Computed values

compound; space group; case; functional; remark; result
isolated neutral B–O diatomic system; -; lowest electronic state found, classical scattering, repulsive part of the potential, vs. center-of-mass energy; scalar-relativistic Hartree-Fock; not checked against measurements; "momentum-transfer cross section at 100 eV 1.15 Å²; momentum-transfer cross section at 300 eV 0.567 Å²; momentum-transfer cross section at 1000 eV 0.195 Å²; momentum-transfer cross section at 3000 eV 0.0630 Å²"
diamond (carbon); -; vacancy-H pair (V_C–H_i), charge -1, spin 1, about C3v symmetry, nucleus: C with 1 H at 1.07 Å and 3 C at 1.51 Å, 2.73 Å from the atom with the most spin; DD-PBE0 on HSE06 geometries; -; "¹³C isotropic hyperfine parameter a_iso -8.26 MHz; dipolar ¹³C hyperfine coupling constant T (A∥ = a_iso + 2T) 0.19 MHz; spin-up minus spin-down electron count in the atom's Voronoi cell -0.004 electrons"
Rh(CH3C(O)CC(CH3)O)(CO)2(ad) → Rh(CO)2(ad) + CH3C(O)CC(CH3)O(ad) on RhAl(110) (Al/Rh termination); -; -; RPBE//rev-vdW-DF2; this method puts whole depositions too far uphill; energy change of the surface reaction, each species adsorbed on its own -0.51 eV
gallium nitride; -; B-B pair (B_Ga–B_Ga), +1 charge state, S = 1/2, symmetry close to C1; DD-PBE0 on HSE06 geometries; -; "total boron spin population -0.01 electrons; total gallium spin population 0.00 electrons; total nitrogen spin population 1.01 electrons"
AuAl; P21/m; Al on Au's site, the 2e Au site whose nearest neighbor is Al at 2.59 Å, cell with β = 92°; r²SCAN; -; "Ω_rel (supercell size: 240 sites) 0.5 Å3; nearest defect atom–Au distance 2.70 Å; distance of the Al defect atom from the centre of its site 0.14 Å; Bader charge of the Al defect atom 0.69 e"
a-HfO2 slab with 6.7 surface OH per nm²; -; ethanol adsorbed, 1.19 nm² periodic slab model; transition-state theory on HSE06-D3(BJ)//r2SCAN+rVV10; "not checked against measurements; one patch of a glass that a learned potential made"; "kB T² d ln k_des/dT for molecular desorption at 250 °C 1.06 eV; log10 of the rate constant for non-dissociative desorption in s⁻¹ at 150 °C 4.9; log10 of the rate constant for non-dissociative desorption in s⁻¹ at 250 °C 7.3; log10 of the rate constant for non-dissociative desorption in s⁻¹ at 350 °C 9.0; log10 of the rate constant for non-dissociative desorption in s⁻¹ at 450 °C 10.1"
amorphous In-Zn-O with In:Zn = 1:3; -; "O atom (bonded to 1 In and 3 Zn; 3.36 Å from the defect) at an O vacancy holding two H (charge +2; as one H on metal and a hydroxyl; the missing O was bonded to 1 In and 3 Zn; nearest metals Zn at 1.9 Å, Zn at 1.9 Å, In at 2.4 Å, Zn at 2.5 Å and Zn at 3.0 Å)"; r²SCAN; "such values missed their lab check; a learned potential made the glass"; "¹⁷O quadrupole coupling C_Q (eQV_zz/h) -1.34 MHz; quadrupolar asymmetry 0.35"
single Ni adatom on monolayer MoS2 under 1.5% of biaxial tension; -; -; HSE06+D3(BJ)//r2SCAN+rVV10; "the same calculation in r2SCAN+rVV10 missed its lab check on metal adatoms; D3's coefficients switch near this geometry"; energy change on adsorbing an isolated atom on the surface (negative if bound) -2.478 eV
copper dialuminide; I4/mcm; freestanding 0.57 nm (110) film, 5 atomic layers, Al termination on both faces, as-cut d12 = 1.35 Å to the subsurface Al layer, ordered N overlayer on the top face, coverage 4.9 atoms nm⁻²; PBEsol on rescaled r2SCAN geometries; not checked against measurements; E_ads per N atom (vs. ½ N2, negative = exothermic, ZPE excluded) -0.90 eV
dissociation of adsorbed AlH2 into adsorbed AlH and H on the Al/Sc-terminated Al3Sc(111) surface; -; -; rev-vdW-DF2; this method puts whole depositions too far uphill; energy change of the surface reaction, each species adsorbed on its own -0.07 eV
vitreous MgSiO3; -; reaction Si-O + H2O → Si-OH + H-O of one molecule with one Si-O bond, at a representative 1.61 Å Si–O bond, attacked Si coordinated by 4 O, leaving O by 1 Si and 3 Mg at 82°, 99° and 113° to the bond; r2SCAN+rVV10; "this method missed its lab check on reaction energies; a learned potential made the glass; other bonds change too; the search is unsure in glasses with a metal; the attacked bond doesn't fully break"; reaction energy ΔE referenced to the isolated molecule and the bare glass, negative if favorable 0.91 eV
melt-quenched amorphous InGaZnO4 (quench rate 3 K/ps); -; "Zn atom (bonded to 4 O; 3.80 Å from the defect) at an O vacancy holding one H (charge +1; as H on metal; the missing O was bonded to 2 In and 1 Zn; nearest metals Zn at 1.8 Å, In at 2.1 Å, In at 2.1 Å, Ga at 3.3 Å and Zn at 3.5 Å)"; r²SCAN; "such values missed their lab check; a learned potential made the glass"; "⁶⁷Zn NQCC (C_Q) -21.0 MHz; quadrupolar asymmetry 0.87"
beta-silicon nitride; P63/m; Pt atom occupying a Si lattice site (Pt_Si), off-centre Pt configuration, q = -4, n_def = 1 × 10^20 cm^-3, phonon–electron scattering omitted, directional avg.; r2SCAN + T-matrix and Boltzmann transport; "this method missed its lab check on dopants that give free carriers; the defect's scattering is probably a little low; this method makes the pure crystal's conductivity far too high"; excess thermal resistivity at 300 K 18 m K/kW
fcc Rh(111)/O/fcc Rh(111) junction with 14.2 O atoms per nm²; -; order bottom → top, close-packed rows parallel, leads in twin relation; LAK + Landauer transport; "the same calculation in r2SCAN missed its lab check on sharp joins of pure metals; an idealized interface; a lower structure may exist"; "specific resistance 0.763 fΩ m²; 1 − T̄ (T̄ = mean electron transmission probability) 62.8 %; Landauer conductance per unit area 0.8234 ×10¹⁵ S/m²"
an isolated pair of neutral O and Si atoms; -; lowest electronic state found, spin-unrestricted; scalar-relativistic r2SCAN; -; "expectation value of S² at a separation of 0.35 Å 2.01; expectation value of S² at a separation of 0.4 Å 2.01; expectation value of S² at a separation of 0.45 Å 2.01; expectation value of S² at a separation of 0.5 Å 2.01; expectation value of S² at a separation of 0.6 Å 2.01; expectation value of S² at a separation of 0.7 Å 2.02"
SiO2 on 4H-SiC(0001) and (000-1); -; "Si atom (bonded to 3 O at 1.62 to 1.64 Å and 1 C at 1.87 Å; 3.2 Å from the defect's centre; 1.2 Å into the amorphous SiO2 from the interface at the C face (000-1) of 4H-SiC) at interstitial H (charge 0; spin moment 1 μB; 0.3 Å into the amorphous SiO2 from the interface at the C face (000-1) of 4H-SiC) in a stack"; HSE06 ΔSCF; "atoms' shifts narrowly missed their lab check; one small model of the interface; the mean of any spin-split line; the frozen core made Si's shifts 12% too large in test molecules; includes this model's interface dipole"; Si 2p CLS vs. the mean BE inside defect-free 4H-SiC 1.85 eV